Compound	Symmetry	Case	Functional	Remark	Result
Mg2ZnO3	C2/m	-1% biaxial strain in the (001) plane	PET-MAD-S 1.6+D3(BJ) (machine-learned potential)	-	volume 9.2 Å3/atom
Ga8Te2Se3S3	P3m1	-	LDA	-	formation enthalpy -0.54 eV atom⁻¹
Ge2N2O	Cmc2_1	-1.5% uniaxial strain along [001], other dimensions held	vdW-DF-C09	-	calculated E_g 2.59 eV
Mn4Te3Se	R-3m	-	PBE	-	magnetic moment 0.00 μB per atom
Cs2Pt3S2Se2	Fmm2	+3% uniaxial strain along [100]	HSE06@PBE	-	calculated smallest valence-to-conduction band gap at the same k-point 2.506 eV
ZrAl3-type Pd3In	-	started as I4/mmm (form 1)	PBE	doubtful	average DOS within approximately ±0.2 eV of the Fermi level 0.351 states/eV per atom
FeMo2	P-3m1	P-3m1 order with 42% unlike pairs	PET-OMat-S (machine-learned potential)	-	volume 14.4 Å3/atom
HfZrC2	P4/mmm	-	PBEsol	-	calculated density 9.768 g/cc; average distance from each atom to its closest neighbor 2.320 Å; cell length a 3.280 Å; cell length c 4.640 Å; Zr-site bond length averaged over the 6 nearest neighbours 2.320 Å